With PET-OMat-S+D3(BJ) (machine-learned potential), we obtain for In₃Ga₄AlSe₈ [P3m1, trigonal] an enthalpy of formation of -0.53 eV per atom.
With PBEsol, we obtain for a neutral Mg-site vacancy (site 1 of 2) in ordered Mg₀.₅Zn₀.₅O [Cm, monoclinic] (36-site supercell, all Δμ = 0 relative to the elemental phases) an E_f of 8.14 eV.
Calculations on a (010)-oriented HfWO₄ surface [Cmmm, orthorhombic] (d_slab = 10.4 Å) with r²SCAN yield an average nearest-neighbour interatomic distance of 1.981 Å, a distance between the top and bottom atomic planes of the slab of 9.399 Å and a shortest nearest-neighbor distance of 1.879 Å.
Calculations on HgSnNP [P3m1, trigonal] with PET-MAD-S 1.6 (machine-learned potential) yield an enthalpy of formation of 0.45 eV per atom.
With rVV10, we obtain for the (100) surface of FeB-type HfSi [Pnma] (17.1 Å film) a near-Fermi-level density of states (DOS, window half-width ≈ 0.2 eV) of 0.520 states/eV per atom.
Calculations on TiCuAl₃ [P3m1, trigonal] with EAM (force field) yield a volume of 17.6 Å3/atom.
With vdW-DF2, we obtain for a (112̄0)-oriented CdMnTe₂ surface [R3m, rhombohedral] (d_slab = 9.2 Å) (remark: not the ground state) a conduction band minimum below the vacuum level of 4.38 eV.
With revPBE+D3(BJ), we obtain for Hg substituting for In in zinc-blende InP [F-43m] (1 in 16) (remark: doubtful: it includes the strain energy of another functional's geometry) a substitutional energy of 1.52 eV.
With r2SCAN+rVV10, we obtain for a neutral Mo-on-W antisite defect (site 2 of 2) in NbW₂MoS₈ [Pmm2, orthorhombic] (supercell size: 24 atoms) a near-Fermi-level density of states (DOS, window half-width ≈ 0.4 eV) of 0.227 states/eV per atom.
With PBE, we obtain for a (112̄0)-oriented IrNi₃ surface [R3̄m, rhombohedral] (d_slab = 5.2 Å) an average nearest-neighbour interatomic distance of 2.403 Å, a distance between the top and bottom atomic planes of the slab of 3.681 Å and a shortest nearest-neighbor distance of 2.377 Å.
Calculations on a film with its surfaces parallel to the (100) planes of MgW (~12 Å thick) with PBE yield a cell parameter a of 4.308 Å, a lattice parameter b of 4.747 Å, an average nearest-neighbour interatomic distance of 2.702 Å and a vertical distance between the top and bottom atoms of 10.51 Å.
Calculations on Se substituting for Cl in a sheet of AlCl3 (under +1% of biaxial strain in its plane, 4.17% Se) with PBEsol yield a calculated maximum gap around the Fermi energy of 3.732 eV and a calculated HOMO-LUMO gap of 1.002 eV.